At the r2SCAN+rVV10 level, an F atom (in F4Mo; bonded to Mo, and to Ga of the surface) of the adsorbed product of the step O-H* + O-MoF5* → (O)2MoF4* + HF (earlier: MoF6 binds at O-H and loses F as HF) on amorphous InGaZnO4 with 6.9 OH per nm² (coverage 0.86 per nm²) (remark: one small patch, and a learned potential made the glass; the surface is metastable, as it has a lower form; the product may have lower forms) shows a d_F-Mo of 2.15 Å, a d(F–Ga_surf) of 1.89 Å and a height above the topmost non-hydrogen atom of the adsorbate-free surface of 0.6 Å.